hydroxylated (-111) surface of monoclinic HfO2 with 2.3 terminal and 2.3 bridging OH groups per nm², C atom (bonded to 3 H and Si; one of 3 alike) of intact adsorbed SiMe3(NMe2), θ = 0.76 nm⁻² by HSE06 ΔSCF on r2SCAN+rVV10 geometries (remark: not checked against measurements) -> core-level C 1s binding-energy shift (relative to C bonded to 3 H and Si in gaseous SiMe3(NMe2)) -0.12 eV
RuSi [Pm-3m], in compression along [111], other stresses relaxed by DFT (r2SCAN) (remark: past the first instability in r2SCAN) -> distance between the Ru-Si neighbours that the load stretches most (at 24% compressive strain) 2.674 Å, distance between the Ru-Si neighbours that the load stretches most (at 26% compressive strain) 2.698 Å, distance between the Ru-Si neighbours that the load stretches most (at 28% compressive strain) 2.724 Å, distance between the Ru-Si neighbours that the load stretches most (at 30% compressive strain) 2.755 Å
O dangling bond (backed by one Si) with added H near the interface of SiO2 on 3C-SiC(001), 3.6 Å deep in a-SiO2, measured from interface 1 by DFT (r2SCAN) (remark: one site in one model; a lower structure may be missing; the same calculation in HSE06 missed its lab check) -> binding energy (positive if bound) relative to interstitial H 4.9 Å into the amorphous SiO2 (Fermi level at the VBM of 3C-SiC) 3.15 eV
diamond (carbon), Sn–C defect pair (Sn_C–C_i), charge-state-specific ground-state geometry by hybrid DFT (HSE06) (remark: depends on the cell's size) -> change in formation energy at a hydrostatic volume change of -1.5% (charge -1, Fermi level at the valence band top) 1200 meV, change in formation energy at a hydrostatic volume change of +1.5% (charge -1, Fermi level at the valence band top) -1170 meV, change in formation energy at -2% biaxial strain in the (001) plane in the most favourable orientation (charge -1, Fermi level at the valence band top) 1805 meV, change in formation energy at +2% biaxial strain in the (001) plane in the most favourable orientation (charge -1, Fermi level at the valence band top) -3403 meV, change in formation energy at -1% strain under uniaxial stress along [110] in the most favourable orientation (charge -1, Fermi level at the valence band top) 369 meV, change in formation energy at +1% strain under uniaxial stress along [110] in the most favourable orientation (charge -1, Fermi level at the valence band top) -928 meV
zinc(II) oxide, O-site Se (Se_O), charge-state-specific ground-state geometry by DFT (r2SCAN) (remark: not checked against measurements) -> lowest principal value of the elastic dipole (positive if it expands the crystal) (charge 0) 14.3 eV, middle principal value of the elastic dipole (positive if it expands the crystal) (charge 0) 14.3 eV, highest principal value of the elastic dipole (positive if it expands the crystal) (charge 0) 14.7 eV
4H-carborundum, Cl–Ti defect pair (Cl_C–Ti_Si), 4H polytype, charge -1, spin 1, on the quasi-cubic site of C and the quasi-cubic site of Si, about Cs symmetry, nucleus: Cl with 2 Si at 2.22 Å and 1 Ti at 2.37 Å, part of the defect, 2.37 Å from the atom with the most spin by PBEsol on HSE06 geometries -> quadrupole coupling eQVzz/h of ³⁵Cl 19.6 MHz, net spin on the atom (in its Voronoi cell) 0.081 electrons
reaction N2H4* → NH2NH* + H* on Rh(111) precovered with 1.3 hfac per nm², 1.57 nm² cell, hfac: hexafluoroacetylacetonate by rev-vdW-DF2 (remark: not checked against measurements) -> reaction energy (each species adsorbed separately) -0.12 eV
amorphous In-Ga mixed oxide with a molar In-to-Ga ratio of 1:2, Ga atom (bonded to 4 O; 3.66 Å from the defect) at an O vacancy holding one H (charge -1; as H on metal; the missing O was bonded to 1 In and 2 Ga; nearest metals Ga at 1.7 Å, Ga at 1.9 Å, In at 2.2 Å, In at 3.2 Å and Ga at 3.5 Å) by DFT (r2SCAN) (remark: such values missed their lab check; a learned potential made the glass; the structure isn't a minimum in HSE06; metals trap two of the electrons, and in HSE06 such forms are almost never as stable as charge +1) -> quadrupole coupling C_Q of ⁷¹Ga -9.8 MHz, field-gradient asymmetry η 0.63
oxidation of the Si–Ge bond in the SiGe cluster model SiF3-Ge(GeH3)3 by H2O2 in aqueous solution, 3 additional explicit water molecules, 1 M etchant, stepwise oxidation by ωB97M-V/SMD//B3LYP-D4 (remark: this method missed its lab check; ωB97M-V's barriers for Ge and SiGe are far above those from measured etch rates) -> gas-phase electronic part of the Gibbs energy barrier at 25 °C -13.8 kJ/mol, continuum solvation part of the Gibbs energy barrier at 25 °C 22.0 kJ/mol, zero-point part of the Gibbs energy barrier at 25 °C 1.5 kJ/mol, thermal enthalpy part of the Gibbs energy barrier at 25 °C -2.7 kJ/mol, entropic (-TΔS) part of the Gibbs energy barrier at 25 °C 60.8 kJ/mol
Pca2₁ ZrO2 with 12.5% Sc on cation sites, compensated by vacancies on 3.12% of O sites, (001) film, 0% epitaxial strain, one Zr28Sc4O62 SQS supercell by DFT (LDA) (remark: not checked against measurements; the polar phase is strongly distorted) -> mean static permittivity (at fixed strain) 39.0, static permittivity normal to the film (at fixed strain) 64.1, mean optical permittivity 5.39, static permittivity along the long axis a (at fixed strain) 22.6, static permittivity along b (at fixed strain) 30.4, static permittivity along the polar axis c (at fixed strain) 64.1
non-crystalline In–Ga–Zn oxide with [In]:[Ga]:[Zn] = 5:1:6, Zn atom (bonded to 4 O at 1.98 to 2.05 Å), pristine, quenched model 7 by LAK on r2SCAN geometries (remark: such values missed their lab check; a learned potential made the glass; the sign means little, as η is near 1) -> quadrupole coupling C_Q of ⁶⁷Zn 14.0 MHz
HfZrO4 [Pc], Si on Hf's site next to W on Hf's site, polar orthorhombic phase, Hf and Zr in alternate (001) planes, charge +1, spin 1/2, about C1 symmetry, nucleus: W with 7 O at 1.87 to 2.36 Å, part of the defect and with the most spin by PBEsol on HSE06 geometries (remark: transition-metal guests' couplings missed their lab check; the orbital term is left out, and may be large; the isotropic part lacks core polarization) -> axial ¹⁸³W hyperfine coupling b (A∥ = a + 2b) -33.7 MHz
the gas-phase dissociative ionization e⁻ + TaCl3(NMe2) → TaCl3 + NMe2⁺ (rearranged) + 2 e⁻ by ωB97M-V//ωB97X-D3(BJ) (remark: not checked against measurements; a ground state's spin is unsure; spin-contaminated) -> thermochemical threshold energy at 0 K 9.45 eV
α-cristobalite SiO2(101) surface with 2.4 OSi(CH3)3 and 2.4 OH groups per nm², S atom (in F3S; bonded to 3 F, and to C of the surface) of reacted SF4 (split into CH3F3S (with CH3 from the slab, with no bond to the surface) and F (on Si)), θ = 0.61 nm⁻² by r2SCAN on r2SCAN+rVV10 geometries (remark: one of several forms of this termination; other products may be lower) -> Bader charge of S (ground state) 1.83 e, Bader charge of S (with the core hole, counting its charge) 1.48 e, adsorbate's gain of Bader electrons with the core hole (which overstates the charge transfer) 0.52
Cl⁺ + TiCl3(py) + 2 e⁻ channel of gas-phase electron-impact ionization of TiCl4(py), py: pyridine by PBE0-D3(BJ)//ωB97X-D3(BJ) (remark: not checked against measurements) -> thermochemical threshold energy at 0 K 15.98 eV
BiSbTe3 [P2/m], Bi-site Y (Y_Bi), ordered phase of the alloy, optimal growth conditions for incorporation, chemical potentials of -4.07 eV (Y) and -0.53 eV (Bi) relative to their elemental references by r2SCAN+rVV10 with HSE06 band edges (remark: an unsure finite-size correction; not checked against measurements) -> formation energy with Fermi level at valence band top (charge 0) 0.21 eV, formation energy with Fermi level in mid gap 0.21 eV
interstitially incorporated O close to where an amorphous HfO2 film meets a single layer of MoS2, 0.1 Å into the monolayer MoS2 from interface 2, bonded to 3 Hf at charge +2, bonded to 3 Hf at charge -2 by HISS (remark: one site in one model; includes a wider rearrangement of the stack; the defect moves or rebonds away from this site; its depth differs with its charge; the same calculation in HSE06 missed its lab check) -> transition level above valence band of monolayer MoS2 (0/-2) 2.09 eV
Pca2₁ Hf0.5Zr0.5O2 with 12.5% Ga on cation sites, compensated by vacancies on 3.12% of O sites, epitaxial constraint: polar phase (111), biaxial strain +2%, orientation of lowest energy for this phase, 1 SQS, Hf14Zr14Ga4O62 by DFT (LDA) (remark: not checked against measurements; the polar phase is strongly distorted; the best-oriented polar phase is strongly distorted) -> energy relative to the polar Pca21 film -1.6 meV per formula unit
Mo3Al [Pm-3n], helium trapped by the aluminum vacancy by PBEsol on rescaled r2SCAN geometries (remark: not checked against measurements) -> log10 of the vacancies per host atom needed to trap half of the He (100 °C) -35.1, log10 of the vacancies per host atom needed to trap half of the He (400 °C) -19.6, log10 of the vacancies per host atom needed to trap half of the He (800 °C) -12.4
reaction HI* → H* + I* on Ru(0001) precovered with 0.6 cymene per nm², 1.59 nm² cell, cymene: p-cymene by rev-vdW-DF2 (remark: not checked against measurements; an adsorbed state may be short-lived) -> reaction energy (each species adsorbed separately) -2.19 eV
indium(III) nitride, Pt interstitial defect (Pt_i), with the chemical potential of platinum at -1.88 eV with respect to the elemental reference phase by r2SCAN with HSE06 band edges (remark: an unsure finite-size correction; a lower state may be missing; not checked against measurements) -> formation energy with Fermi level at valence band top (charge +2) 4.30 eV, formation energy with Fermi level at valence band top (charge +1) 4.67 eV, formation energy with Fermi level in mid gap 4.97 eV
reaction HfCp2Cl2* → HfCp2Cl* + Cl* on Hf/N-terminated HfN(100) by harmonic transition-state theory on r2SCAN+rVV10//rev-vdW-DF2 (remark: the same calculation in rev-vdW-DF2 missed its lab check on barriers; the saddle has no imaginary mode on a rigid slab) -> log10 of the forward rate constant in s⁻¹ (200 °C) 6.7, log10 of the forward rate constant in s⁻¹ (300 °C) 7.7, log10 of the forward rate constant in s⁻¹ (400 °C) 8.3, log10 of the backward rate constant in s⁻¹ (300 °C, per site at unit coverages) -4.5, log10 of the reaction probability per collision from the gas (300 °C) 0.0
hexagonal lanthanum(III) oxide, Al–Zr defect pair (Al_La–Zr_La), charge-state-specific ground-state geometry by DFT (r2SCAN) (remark: not checked against measurements) -> relaxation volume (charge +1, Fermi level at the valence band top) -9.8 Å³, relaxation volume (charge +1, Fermi level at the conduction band bottom) -9.5 Å³, slope of the formation energy with tensile biaxial strain in the (001) plane (charge +1, Fermi level at the valence band top) 412 meV/%, slope of the formation energy with tensile strain under uniaxial stress along [100] (charge +1, Fermi level at the valence band top, minimum over orientations) 69 meV/%, slope of the formation energy with tensile strain under uniaxial stress along [100] (charge +1, Fermi level at the valence band top, maximum over orientations) 86 meV/%
dimerized Si0.5Ge0.5(100)-(2×1) with all dimer atoms singly capped by chlorine, etch step H(g) → H (on the site's neighbour Si), with the surface's Si-Si parted (the first reaction of H• near the Ge-Si back bond of (*Ge)(*Si)(*SiCl)GeCl), near the site: one Si that starts bonded to Si at 2.35, Si at 2.37, Si at 2.38 and Ge at 2.41 Å, 1.22 nm² cell by r2SCAN+rVV10 (remark: one random arrangement of the alloy; the saddle may be that of another motion) -> zero-point correction to the activation barrier (from the adsorbed state) 0.01 eV, zero-point correction to the transition-state energy (relative to the separated reactants) 0.04 eV
gallium(III) nitride, Ga-site Pt (Pt_Ga), charge +1, spin 1, about Cs symmetry, nucleus: Ga with 4 N at 1.93 to 1.96 Å, 3.22 Å from the atom with the most spin by hybrid DFT (HSE06) (remark: the ground state is unsure) -> quadrupole coupling eQVzz/h of ⁶⁹Ga 9.81 MHz, field-gradient asymmetry η 0.81, net spin on the atom (in its Voronoi cell) 0.001 electrons, net s spin on the atom (in its PAW sphere) -0.002 electrons, net p spin on the atom (in its PAW sphere) -0.003 electrons, net d spin on the atom (in its PAW sphere) 0.004 electrons
non-crystalline In–Ga–Zn oxide with [In]:[Ga]:[Zn] = 2:1:2, Zn atom (bonded to 4 O; 3.78 Å from the defect) at interstitial H (charge -1; as a hydroxyl; nearest metals Zn at 2.4 Å, In at 2.5 Å, Zn at 2.6 Å, Zn at 3.0 Å and In at 3.0 Å) by LAK on r2SCAN geometries (remark: such values missed their lab check; a learned potential made the glass; it may ionize in a larger cell; metals trap two of the electrons, and in HSE06 such forms are almost never as stable as charge +1; includes a lasting rearrangement of the glass) -> quadrupole coupling C_Q of ⁶⁷Zn -20.1 MHz
non-crystalline In–Ga–Zn oxide with [In]:[Ga]:[Zn] = 4:1:1, O vacancy holding one H (charge -1; with two electrons trapped on metals) by DFT (r2SCAN) (remark: not checked against measurements; a learned potential made the glass; with the core hole its sign may differ; most sites may ionize in a larger cell; some sites aren't minima in HSE06; some sites include a lasting rearrangement of the glass; most sites are probably less stable than at charge +1) -> scatter (1σ) of the initial-state O 1s binding-energy shift (among 23 sites, each averaged over the O within 4 Å of the defect, relative to the same atoms without it) 0.06 eV
BN [F-43m], C on B's site next to Mg on B's site, charge -2, C1 symmetry, local vibrational mode: the only one by DFT (r2SCAN) (remark: may lie within the host's longitudinal optical band) -> share of the mode's kinetic energy (on the defect's C) 0.51, share of the mode's kinetic energy (on an N 1.41 Å from the defect's C) 0.19, share of the mode's kinetic energy (on an N 1.45 Å from the defect's C) 0.12, angle of the motion from a ⟨110⟩ direction (for the defect's C) 11 degrees
bare Co(0001) slab, N atom (bonded to C and N, and to Co of the surface) of intact adsorbed 1,2,4-triazole, θ = 1.19 nm⁻² by RPBE ΔSCF on r2SCAN+rVV10 geometries (remark: not checked against measurements) -> core-level N 1s binding-energy shift (relative to N bonded to C and N in gaseous triazole, after adding the adsorbate-free surface's work function) -0.79 eV
the reaction Co(Me-amd)2* → Co(CH3NC(CH3)NCH2)(Me-amd)* + H* on Co/Si-terminated CoSi(100) precovered with 2.6 N(CH3)2 per nm², 1.56 nm² cell, Me-amd: N,N'-dimethylacetamidinate by harmonic transition-state theory on optB88-vdW//rev-vdW-DF2 (remark: the same calculation in rev-vdW-DF2 missed its lab check on clean surfaces' barriers; may be too fast, as any rise to the separated fragments isn't counted) -> log10 of the forward rate constant in s⁻¹ (200 °C) 2.1, log10 of the forward rate constant in s⁻¹ (300 °C) 4.1, log10 of the forward rate constant in s⁻¹ (400 °C) 5.6, log10 of the reaction probability per collision from the gas (300 °C, if the layer doesn't block it) 0.0
single In adatom on the Re(0001) surface by RPBE (remark: the same calculation in r2SCAN+rVV10 missed its lab check on barriers) -> hopping diffusion barrier in the easiest direction 0.071 eV
reaction [Co(C2H6O7P2)(H2O)4]⁺ ⇌ [Co(C2H5O7P2)(H2O)3] + H2O + H⁺ in aqueous solution, ligand, in any protonation state: 1-hydroxyethane-1,1-diphosphonate by ωB97M-V/C-PCM//B3LYP-D4 with no outer waters and a literature proton hydration energy (remark: the same calculation in ωB97M-V/SMD missed its lab check; a ligand is largely a radical, so the oxidation state is only formal) -> pKa at 25 °C -7.4